Calculated properties

compound	symmetry	method	bulk modulus B [GPa]
In2KCsF6	P21/m	r²SCAN+rVV10	33